DFT results

crystal  symmetry  functional  volume [Å³/atom]
Al3Ga3PAs2Sb3  Cm  r²SCAN  25.5
monoclinic TaNbV₁₀ intermetallic  C2/m, #12  PET-OMAD-S (machine-learned potential)  13.8
orthorhombic V₃C (vanadium carbide)  Pnma, #62  r2SCAN+rVV10  10.8
rhombohedral CoNi₅Al₉ intermetallic  R3, #146  PET-OMat-S (machine-learned potential)  13.8
Cr3Mo3Ge2  R32  PBEsol  13.3
trigonal LaIrSbO₆  P312, #149  r²SCAN  14.0
tetragonal Ca₄MgZn₃ intermetallic  I4/mmm, #139  r²SCAN  25.9
tetragonal Sr₄Rh₂Au₂CN  I4/mmm, #139  GAM  24.0